Computed values

According to DFT-r2SCAN, Pr₂Be₂GeO₇ (space group P4̄2₁m) has a max. longitudinal piezo coefficient e of 0.24 C/m², a maximum d_33 over all directions of 1.5 pC/N, a largest shear piezoelectric modulus d of 2.6 pC/N, a magnitude of the hydrostatic piezoelectric coefficient d_h of 0.0 pC/N, an effective g_33 along the optimum direction of 15.1 mV m/N and a square of the maximum thickness-mode electromechanical coupling factor of 0.2 %.
According to r²SCAN+U and HSE06, CaNi3(CO3)4 (space group R32) has a max. longitudinal piezo coefficient e of 0.41 C/m², a maximum d_33 over all directions of 5.2 pC/N, a largest shear piezoelectric modulus d of 12.6 pC/N, a magnitude of the hydrostatic piezoelectric coefficient d_h of 0.0 pC/N, an effective g_33 along the optimum direction of 70.2 mV m/N and a square of the maximum thickness-mode electromechanical coupling factor of 1.0 %.
At the r²SCAN+rVV10 and r²SCAN level, BaSrAuBi (space group F4̄3m) shows a max. longitudinal piezo coefficient e of 0.17 C/m², a maximum d_33 over all directions of 6.3 pC/N, a largest shear piezoelectric modulus d of 10.9 pC/N, a magnitude of the hydrostatic piezoelectric coefficient d_h of 0.0 pC/N, an effective g_33 along the optimum direction of 23.4 mV m/N and a square of the maximum thickness-mode electromechanical coupling factor of 0.2 %.
According to r²SCAN and HSE06, La₃MnInS₇ (space group P6₃) has a max. longitudinal piezo coefficient e of 1.52 C/m², a maximum d_33 over all directions of 38.5 pC/N, a largest shear piezoelectric modulus d of 38.7 pC/N, a magnitude of the hydrostatic piezoelectric coefficient d_h of 15.1 pC/N, an effective g_33 along the optimum direction of 156 mV m/N and a square of the maximum thickness-mode electromechanical coupling factor of 16.0 %.
According to r²SCAN and HSE06, Zn4MnS5 (space group P3m1) has a max. longitudinal piezo coefficient e of 0.17 C/m², a maximum d_33 over all directions of 2.2 pC/N, a largest shear piezoelectric modulus d of 4.7 pC/N, a magnitude of the hydrostatic piezoelectric coefficient d_h of 0.6 pC/N, an effective g_33 along the optimum direction of 30.6 mV m/N and a square of the maximum thickness-mode electromechanical coupling factor of 0.3 %.
At the r²SCAN and HSE06 level, Gd₃Y₁₃O₂₄ (space group P1) shows a max. longitudinal piezo coefficient e of 0.04 C/m², a maximum d_33 over all directions of 0.2 pC/N, a largest shear piezoelectric modulus d of 0.2 pC/N, a magnitude of the hydrostatic piezoelectric coefficient d_h of 0.2 pC/N, an effective g_33 along the optimum direction of 1.3 mV m/N and a square of the maximum thickness-mode electromechanical coupling factor of 0.0 %.
According to DFT-r2SCAN, wurtzite MgS (space group P6₃mc) has a max. longitudinal piezo coefficient e of 0.62 C/m², a maximum d_33 over all directions of 12.6 pC/N, a largest shear piezoelectric modulus d of 16.2 pC/N, a magnitude of the hydrostatic piezoelectric coefficient d_h of 1.3 pC/N, an effective g_33 along the optimum direction of 180 mV m/N and a square of the maximum thickness-mode electromechanical coupling factor of 6.9 %.
According to r²SCAN+rVV10 and r²SCAN, MgCd3Se4 (space group P-43m) has a max. longitudinal piezo coefficient e of 0.26 C/m², a maximum d_33 over all directions of 5.9 pC/N, a largest shear piezoelectric modulus d of 10.2 pC/N, a magnitude of the hydrostatic piezoelectric coefficient d_h of 0.0 pC/N, an effective g_33 along the optimum direction of 73.0 mV m/N and a square of the maximum thickness-mode electromechanical coupling factor of 1.1 %.